{"compound": "Pb2GeSSe2", "space_group": "I4mm", "method": "TASK", "conduction-band effective mass [m_e]": 0.31}
{"compound": "In5As4Sb", "space_group": "I-4m2", "system": "+1.6% uniaxial strain along [001]", "method": "PET-OMAD-S+D3(BJ) (machine-learned potential)", "V/N [Å3/atom]": 28.6}
{"compound": "V5Sc", "space_group": "Cmmm", "method": "WC", "density of states within about 0.2 eV of the Fermi energy [states/eV per atom]": 1.574}
{"compound": "HfLu2N3", "space_group": "P-3m1", "method": "SOGGA11", "density of states within about 0.4 eV of the Fermi energy [states/eV per atom]": 0.169}